Calculations on Fr3Cm(PO4)2 [P-3m1] with r2SCAN shifted to the HSE06 gap yield a refractive index perpendicular to the c axis at 589 nm of 1.74 and a refractive index n_c at 589 nm of 1.71.
With r2SCAN+rVV10 shifted to the HSE06 gap, we obtain for ordered Sn0.75Ge0.25S [Pm] a refractive index at 589 nm nearly normal to the bc plane of 4.15, an index of refraction along b at a wavelength of 589 nm of 4.43 and a principal index of refraction at λ = 589 nm with vibration direction 4° from c of 4.46.
With r2SCAN shifted to the HSE06 gap, we obtain for DyNbO4 [C2/c] an index of refraction along b at a wavelength of 589 nm of 2.09, a refractive index at 589 nm nearly normal to the bc plane of 2.13 and a principal index of refraction at λ = 589 nm with vibration direction 8° from c of 2.21.
With r2SCAN+rVV10 shifted to the HSE06 gap, we obtain for CsBeCl3 [C2/m] a n(589 nm) at 43° from the a axis of 1.66, a principal index of refraction at λ = 589 nm with vibration direction 43° from c of 1.68 and an index of refraction along b at a wavelength of 589 nm of 1.68.
With r2SCAN shifted to the HSE06 gap, we obtain for La3NbO4Se2F2 [Pnma] an index of refraction along a at a wavelength of 589 nm of 2.42, an index of refraction along b at a wavelength of 589 nm of 2.40 and a refractive index n_c at 589 nm of 2.35.
Calculations on ordered Cs0.5Na0.5VBr4 [R-3] with r2SCAN+U+rVV10 shifted to the HSE06 gap yield a refractive index perpendicular to the c axis at 589 nm of 1.89 and a refractive index n_c at 589 nm of 1.88.
Calculations on Li3PuS3 [R-3] with r2SCAN shifted to the HSE06 gap yield a refractive index perpendicular to the c axis at 589 nm of 2.24 and a refractive index n_c at 589 nm of 2.18.
Calculations on KCu2CrCl8 [P-1] with r2SCAN+U+rVV10 shifted to the HSE06 gap yield a n(589 nm) at 15° from the a axis of 1.79, a refractive index n at 31° from [010] (λ = 589 nm) of 1.95 and a principal index of refraction at λ = 589 nm with vibration direction 27° from c of 2.02.
Calculations on C26H22Bi2Br6S4 [P-1] with r2SCAN shifted to the HSE06 gap + spin-orbit coupling yield a refractive index n at 46° from [010] (λ = 589 nm) of 2.10, a principal index of refraction at λ = 589 nm with vibration direction 34° from c of 2.26 and a n(589 nm) at 42° from the a axis of 3.19.
Calculations on PbBi6PtI12 [R-3] with r2SCAN+rVV10 shifted to the HSE06 gap yield a refractive index perpendicular to the c axis at 589 nm of 3.77 and a refractive index n_c at 589 nm of 3.51.
Calculations on C20H22N8Pd [P-1] with r2SCAN+rVV10 shifted to the HSE06 gap yield a n(589 nm) at 55° from the a axis of 1.57, a n(589 nm) at 39° from the a axis of 2.00 and a principal index of refraction at λ = 589 nm with vibration direction 35° from c of 2.16.
With r2SCAN+rVV10 shifted to the HSE06 gap, we obtain for C12H8MnN2Se3Sn [P-1] a refractive index n at 45° from [010] (λ = 589 nm) of 1.93, a n(589 nm) at 42° from the a axis of 2.25 and a principal index of refraction at λ = 589 nm with vibration direction 36° from c of 2.37.
With r2SCAN shifted to the HSE06 gap, we obtain for SrMg3GeN4 [I41/a] a refractive index perpendicular to the c axis at 589 nm of 2.26 and a refractive index n_c at 589 nm of 2.21.
Calculations on C8H8Ag2N6O11Zn [P-1] with r2SCAN+rVV10 shifted to the HSE06 gap yield a n(589 nm) at 38° from the a axis of 1.70, a refractive index n at 45° from [010] (λ = 589 nm) of 1.76 and a principal index of refraction at λ = 589 nm with vibration direction 47° from c of 1.93.
With r2SCAN shifted to the HSE06 gap + spin-orbit coupling, we obtain for YBiSe3 [P21/m] an index of refraction along b at a wavelength of 589 nm of 3.47, a n(589 nm) at 39° from the a axis of 3.43 and a principal index of refraction at λ = 589 nm with vibration direction 50° from c of 3.80.
With r2SCAN+rVV10 shifted to the HSE06 gap, we obtain for BaIn2ZrCl8 [P2/m] a n(589 nm) at 27° from the a axis of 1.96, an index of refraction along b at a wavelength of 589 nm of 2.07 and a principal index of refraction at λ = 589 nm with vibration direction 43° from c of 2.29.
With r2SCAN+rVV10 shifted to the HSE06 gap, we obtain for C23H13NO2 [P21/m] an index of refraction along b at a wavelength of 589 nm of 1.73, a principal index of refraction at λ = 589 nm with vibration direction 45° from c of 2.19 and a n(589 nm) at 40° from the a axis of 2.43.
Calculations on Sc2(SeO3)3·3H2O [R3c] with r2SCAN shifted to the HSE06 gap yield a refractive index perpendicular to the c axis at 589 nm of 1.73 and a refractive index n_c at 589 nm of 1.81.
Calculations on Li2MnHfS4 [P2/m] with r2SCAN shifted to the HSE06 gap yield a refractive index at 589 nm approximately along c* of 2.56, an index of refraction along b at a wavelength of 589 nm of 2.86 and a n(589 nm) at 7° from the a axis of 2.99.
Calculations on Rb2NaGaSb2 [Ibam] with r2SCAN+rVV10 shifted to the HSE06 gap yield an index of refraction along a at a wavelength of 589 nm of 3.40, an index of refraction along b at a wavelength of 589 nm of 3.19 and a refractive index n_c at 589 nm of 3.59.
Calculations on Cs2HfIBr5 [I4mm] with r2SCAN shifted to the HSE06 gap + spin-orbit coupling yield a refractive index perpendicular to the c axis at 589 nm of 1.96 and a refractive index n_c at 589 nm of 2.00.
Calculations on KBi(NO3)Cl3 [P2_1/c] with r2SCAN shifted to the HSE06 gap + spin-orbit coupling yield an index of refraction along b at a wavelength of 589 nm of 1.91, a n(589 nm) at 17° from the a axis of 1.95 and a principal index of refraction at λ = 589 nm with vibration direction 30° from c of 1.97.
Calculations on C15H10N2OS [P-1] with r2SCAN+rVV10 shifted to the HSE06 gap yield a refractive index n at 36° from [010] (λ = 589 nm) of 1.72, a principal index of refraction at λ = 589 nm with vibration direction 41° from c of 1.95 and a n(589 nm) at 41° from the a axis of 2.30.
With r2SCAN shifted to the HSE06 gap, we obtain for CaHgCdF6 [P4_2nm] a refractive index perpendicular to the c axis at 589 nm of 1.54 and a refractive index n_c at 589 nm of 1.57.
Calculations on KScCl4 [Pbcn] with r2SCAN+rVV10 shifted to the HSE06 gap yield an index of refraction along a at a wavelength of 589 nm of 1.70, an index of refraction along b at a wavelength of 589 nm of 1.71 and a refractive index n_c at 589 nm of 1.68.
Calculations on RbPr(CO3)2 [C2/c] with r2SCAN shifted to the HSE06 gap yield a principal index of refraction at λ = 589 nm with vibration direction 22° from c of 1.58, an index of refraction along b at a wavelength of 589 nm of 1.69 and a n(589 nm) at 43° from the a axis of 1.70.
Calculations on Ac2AuP2O [C2/m] with r2SCAN shifted to the HSE06 gap yield a refractive index n at 589 nm for polarisation normal to (100) of 3.24, a refractive index n_c at 589 nm of 3.55 and an index of refraction along b at a wavelength of 589 nm of 4.21.
Calculations on C12H12CdCl2N2O2 [P-1] with r2SCAN+rVV10 shifted to the HSE06 gap yield a n(589 nm) at 33° from the a axis of 1.68, a refractive index n at 26° from [010] (λ = 589 nm) of 1.90 and a principal index of refraction at λ = 589 nm with vibration direction 40° from c of 2.14.
With r2SCAN+U shifted to the HSE06 gap, we obtain for Co7(TeO3)4Br6 [C2/c] a refractive index n at 589 nm for polarisation normal to (100) of 2.01, an index of refraction along b at a wavelength of 589 nm of 2.06 and a refractive index n_c at 589 nm of 2.10.
With r2SCAN+rVV10 shifted to the HSE06 gap, we obtain for K2SrI2Br2 [C2/m] an index of refraction along b at a wavelength of 589 nm of 1.81, a n(589 nm) at 16° from the a axis of 1.81 and a principal index of refraction at λ = 589 nm with vibration direction 13° from c of 1.85.
Calculations on C20H16Br2 [P-1] with r2SCAN+rVV10 shifted to the HSE06 gap yield a n(589 nm) at 17° from the a axis of 1.68, a principal index of refraction at λ = 589 nm with vibration direction 42° from c of 2.04 and a refractive index n at 39° from [010] (λ = 589 nm) of 2.10.
Calculations on CaSc2S4 [Pnma] with r2SCAN shifted to the HSE06 gap yield an index of refraction along a at a wavelength of 589 nm of 2.68, an index of refraction along b at a wavelength of 589 nm of 2.77 and a refractive index n_c at 589 nm of 2.76.